Calculated properties

Calculations on sodium substituting for gold (Na_Au) in A15 AuTa₃ (on 1 of 8 sublattice sites) with BLYP (remark: doubtful: it includes the strain energy of another functional's geometry) yield a substitution energy of 2.9 eV.